Simulation summary

| Formula | Space group | Method | Result |
|---|---|---|---|
| trigonal Li6PuZr2N6 | P-31m | HSE06 | calculated least direct gap 2.53 eV; calculated band gap with spin-orbit coupling 2.30 eV |
| tetragonal BaCaCuGaO3Se | P4/nmm | HSE06+D3 | volume 14.6 Å³/atom |